Simulation summary

Formula	Case	Theory	Remark	Result
loss of H⁺ from the neutral complex [CoF₃(H₂O)₃] to give [CoF₃(OH)(H₂O)₂]⁻ in water	-	ωB97M-V/SMD//B3LYP-D4 with no outer waters and a literature proton hydration energy	this method missed its lab check; the method's mean absolute error on like measurements is 4.1 log units; a species may have a lower form	pKa at 25 °C 5.4; standard Gibbs energy of reaction at 25 °C 31.0 kJ/mol
InGaZnO₄ in a low-density amorphous state at 4.75 g/cm³	In atom (neighbours O at 2.06, 2.18, 2.25 and 2.32 Å; H at 1.72 Å; nearest metal Zn at 3.11 Å; 1.72 Å from the defect) at interstitial H (charge -1; as H on metal; nearest metals In at 1.7 Å, Zn at 3.2 Å, Ga at 3.4 Å, Ga at 3.7 Å and Zn at 3.8 Å)	LAK ΔSCF on r²SCAN geometries	not checked against measurements; a learned potential made the glass; usually not the lowest form at this charge; without the cell's charged background, about 0.2 eV higher per unit of positive charge	core-level In 3d binding-energy shift (relative to its element's mean in the defect-free film) -0.46 eV